First-principles data

MnAgIn2Te4 [I-42m], +3% (001) biaxial strain, out-of-plane dimension fixed; LDA; magnetic moment per atom: 0.54 μB/atom
GdPd2Si2 [I4/mmm], uniaxial [001] strain of -4.5%; PBEsol+U; magnetic moment per atom: 1.43 μB/atom
Mg5MnPt6 [Immm]; LDA (remark: not the ground state); magnetic moment per atom: 0.36 μB/atom
Co4Ni5In [P4/mmm]; HSE06 (remark: doubtful: the cell isn't fully relaxed); magnetic moment per atom: 1.23 μB/atom
CrPt5 [Pm], uniaxial [010] strain of -1.2%; MS-PBEl; magnetic moment per atom: 0.00 μB/atom
cobalt (Co) [P4132]; r2SCAN; magnetic moment per atom: 1.78 μB/atom [experimental value: Co (hcp, P63/mmc): saturation moment per atom 1.715 μB (0 K)]
Ni8Cd [I4/mmm]; WC; magnetic moment per atom: 0.43 μB/atom
Sr2TiRuO6 [Fm-3m]; LAK; magnetic moment per atom: 0.20 μB/atom
Co3Pt2Cu [C2/m]; optPBE-vdW; magnetic moment per atom: 0.95 μB/atom
Mg2CrN3 [C2/c]; PBEsol; magnetic moment per atom: 0.17 μB/atom
MnPt2Sb [I4/mmm]; HSE06; magnetic moment per atom: 1.00 μB/atom
FePtSi [P63/mmc]; mBEEF; magnetic moment per atom: 0.92 μB/atom